Simulation summary

Crystal & System & Functional & Remark & log10 of the net rate per site in s⁻¹ at 150 °C, ignoring competing reactions & log10 of the net rate per site in s⁻¹ at 250 °C, ignoring competing reactions & log10 of the net rate per site in s⁻¹ at 350 °C, ignoring competing reactions \\
\hline
amorphous SiO2 with 4.1 OH per nm² & reaction O-H* + Ru(EtCp)2 → O-Ru(EtCp)* + EtCpH (Ru(EtCp)2 = bis(ethylcyclopentadienyl)ruthenium) at a full inhibitor layer of 1,3-diisopropylimidazol-2-ylidene (bound by IiPr + H* → C9H17N2*; 0.7 per nm²), 1.45 nm² cell, gas at 10 Pa & transition-state theory on rev-vdW-DF2//r2SCAN+rVV10 & not checked against measurements; one patch of a glass that a learned potential made; the product can fall back, so it assumes a further step that takes 1 s; the slab has a lower form; with estimated vibrations & -16.9 & -16.3 & -14.1 \\